Simulation summary

Within r2SCAN+rVV10, an N atom (in C11H24HfN3; bonded to 2 C and Hf; N-C 1.43 to 1.44 Å, N-Hf 2.10 Å) of reacted HfCp(NMe2)3 (turned into C11H24HfN3 (with H from the slab, on O)) on hydroxylated m-ZrO2(-111) slab with 4.5 bridge-bonded OH per nm² of surface (coverage 0.75 × 10¹⁴ cm⁻²) (remark: other products may be lower) is found to have a height above the topmost non-hydrogen atom of the adsorbate-free surface of 2.1 angstrom. Within r2SCAN+rVV10, an F atom (bonded to Si of the surface; F-surface Si 1.65 Å) of reacted NF3 (split into N (on Si) and 3 × F (on Si)) on (2×1)-reconstructed Si(100) surface with each dimer atom capped by one Cl (coverage 0.85 × 10¹⁴ cm⁻²) (remark: other products may be lower) is found to have a height above the topmost non-hydrogen atom of the adsorbate-free surface of -2.5 angstrom. Within r2SCAN+rVV10, an F atom (bonded to Mo, and to Al of the surface; F-Mo 2.26 Å, F-surface Al 1.81 Å; one of 2 alike) of intact adsorbed MoF6 on clean RuAl(110) slab (coverage 1.00 × 10¹⁴ cm⁻²) (remark: partly dissociated, with a bond stretched by over 18%; at best metastable, as a reacted form is lower) is found to have a height above the topmost non-hydrogen atom of the adsorbate-free surface of 1.8 angstrom. Within r2SCAN+rVV10, an F atom (bonded to C; F-C 1.31 Å) of intact adsorbed hexafluorobutadiene on hydroxylated monoclinic HfO2(-111), with 2.3 terminal OH and 2.3 bridging OH per nm² (coverage 0.76 per nm²) (remark: a bond of the surface opens) is found to have a height above the topmost non-hydrogen atom of the adsorbate-free surface of 2.7 angstrom.